DFT results

Compound & Space group & Case & Theory & Remark & Result \\
\hline
cubic Sn3Au & Fm-3m & - & PBE & doubtful & mean Fermi velocity ⟨vF⟩ 9.672 10⁵ m/s \\
rhombohedral CoPdOS & R3m & +2% biaxial strain parallel to (11-20), zero out-of-plane strain & PBE & - & mean Fermi velocity ⟨vF⟩ 2.427 10⁵ m/s; E(ε) − E(0) 12.87 meV per atom; half-trace of the in-plane stress tensor (compression negative) 7.295 GPa \\
InGaNSb & Pmm2 & - & PBEsol & - & mean Fermi velocity ⟨vF⟩ 7.723 10⁵ m/s \\
trigonal NiSi2 & P-3m1 & using the NiAl2 cell parameters & PBE & doubtful & mean Fermi velocity ⟨vF⟩ 7.726 10⁵ m/s \\
Heusler InCo2Fe & Fm-3m & -1% [111] uniaxial strain & PBEsol & - & mean Fermi velocity ⟨vF⟩ 5.665 10⁵ m/s; maximum local spin moment 2.789 μ_B; E(ε) − E(0) 1.085 meV per atom; uniaxial stress (tension positive) -2.687 GPa \\
monoclinic Te & C2/m & - & LDA & - & mean Fermi velocity ⟨vF⟩ 7.562 10⁵ m/s \\
β-MgPd3 & Pm-3m & - & PBEsol+SOC & doubtful & mean Fermi velocity ⟨vF⟩ 3.398 10⁵ m/s \\
tetragonal PbNa & P4/mmm & - & revPBE & doubtful & mean Fermi velocity ⟨vF⟩ 9.523 10⁵ m/s \\